Calculated properties

| crystal | symmetry | case | functional | remark | mean atomic volume [A^3/atom] |
|---|---|---|---|---|---|
| Ca2ZrTiO6 | I4/m | - | SevenNet-l3i5 (machine-learned potential) | - | 12.5 |
| Pb2TiZrO6 | P4/mmm | - | MACE-MPA-0 (machine-learned potential) | - | 13.8 |
| Co2Ge6Ni | P-3m1, no. 164 | - | DFT-LDA | - | 14.4 |
| K2NbO6Sb | Pmm2, no. 25 | - | r2SCAN meta-GGA | - | 12.7 |
| AlB5N6 | Amm2 | - | GFN1-xTB (tight binding) | doubtful: it relaxed to a cell whose proportions differ from the given one's by over 8% | 11.0 |
| cubic perovskite CsCaF3 | Pm-3m | +2% biaxial strain in the (001) plane | DFT (PBEsol) | - | 18.6 |
| antifluorite Mg2Ge | Fm-3m | at 1.5 GPa | DFT (PBE) | - | 21.4 |
| Al5Cu | Pmmn, no. 59 | - | DFT (PBEsol) | - | 15.4 |